Computed values

- bare (001) surface of monoclinic HfO2, surface Hf atom (bonded to 5 O, and to 2 Cl of the adsorbate; 0.8 Å below the adsorbate-free surface's top heavy atom) beside intact adsorbed Si2Cl6, coverage 0.95 × 10¹⁴ cm⁻²: HSE06 ΔSCF on r2SCAN+rVV10 geometries (remark: its lab check passed, but had no case like this; the surface is metastable, as it has a lower form; at best metastable, as a reacted form is lower; less sure for a transition metal in a compound) core-level Hf 4f7/2 binding-energy shift (relative to the substrate's own line) 0.16 eV